chlorinated rutile TiO2(110), with 2.6 terminal Cl and 2.6 bridging Cl per nm², recoil ejection of TiCl from the surface, kick along the outward normal to the group TiCl as a whole, which has 5 Ti-O bonds to the surface and whose Ti lies 2.21 Å below the highest atom, 1.15 nm² cell at 0 K, one trajectory after a recoil of 23.34 eV | r2SCAN molecular dynamics | magnetic moment within the TiCl's atomic spheres (at 71.56 fs) 1.72 μB | magnetic moment within the TiCl's atomic spheres (at 88.51 fs) 1.80 μB | magnetic moment within the TiCl's atomic spheres (at 110.74 fs) 1.61 μB | magnetic moment within the TiCl's atomic spheres (at 132.77 fs) 1.66 μB | magnetic moment within the TiCl's atomic spheres (at 159.53 fs) 1.91 μB